{"compound": "Ga2O3 in the amorphous state", "system": "Ga atom (bonded to 4 O; to 5 O without the defect; 2.25 Å from the defect) at an O vacancy (charge 0; the missing O was bonded to 3 Ga; nearest metals Ga at 1.4 Å, Ga at 1.8 Å, Ga at 2.2 Å, Ga at 2.8 Å and Ga at 3.0 Å)", "method": "r²SCAN", "remark": "such values missed their lab check; a learned potential made the glass", "quadrupole coupling C_Q of ⁷¹Ga [MHz]": 25.9, "field-gradient asymmetry η": 0.36}